Compound  Method  Result
AuSn4(110) on top of BaSe(100), fit 2  r²SCAN+rVV10  shortest nearest-neighbor distance across the interface 2.87 Å; interface dipole Δ 1.49 eV
MgPd(111) on top of Au(111)  r²SCAN+rVV10  ideal work of separation 2.57 J/m^2; shortest nearest-neighbor distance across the interface 2.64 Å; Φ(film) − Φ(substrate) -0.811 eV